{"compound": "cubic boron monoarsenide", "space_group": "F4̄3m, cubic", "system": "substitutional Y on the B site, neutral, Y relaxed off the site, like an interstitial beside a vacancy", "method": "PBEsol (partly with r²SCAN force constants) + T-matrix and Boltzmann transport", "remark": "the same calculation in r2SCAN missed its lab check; from a small supercell, whose images affect the defect strongly", "defect density required to reduce the lattice thermal conductivity by 10% at 300 K [cm⁻³]": 3.5e+17, "defect density required to reduce the lattice thermal conductivity by 50% at 300 K [cm⁻³]": 3.5e+18}
{"compound": "the reaction MoO2I2* → MoO2I* + I* on Mo(110)", "method": "harmonic transition-state theory on r²SCAN+rVV10//rev-vdW-DF2", "remark": "the same calculation in rev-vdW-DF2 missed its lab check on barriers; a bond is so stretched that an adsorbate may be little more than its pieces; it probably has a faster way to split", "common logarithm of the rate constant of the back reaction in s⁻¹ per site, at 300 °C and unit coverages": 6.5}
{"compound": "HCHO* → CH₂* + O* on Ru(0001)", "method": "rev-vdW-DF2", "remark": "this method missed its lab check", "forward activation barrier from the adsorbed reactant [eV]": 0.83, "Ea,app (from the gas-phase reactant) [eV]": -0.56}
{"compound": "the reaction AlH2(N(CH3)3)* → AlH(N(CH3)3)* + H* on Al-terminated Al3Ta(110)", "method": "harmonic transition-state theory on r²SCAN+rVV10//rev-vdW-DF2", "remark": "the same calculation in rev-vdW-DF2 missed its lab check on barriers; the saddle is mainly another motion than the bond's breaking", "log10 k_fwd (s⁻¹) at 200 °C": 6.0, "log10 k_fwd (s⁻¹) at 300 °C": 7.4, "log10 k_fwd (s⁻¹) at 400 °C": 8.3}